According to r2SCAN+rVV10, BaAgP (10-10) on a BaS (100) substrate has a work of separation per unit area of 0.664 J/m², a shortest nearest-neighbor distance across the interface of 2.48 Å and an interface dipole of 0.863 eV.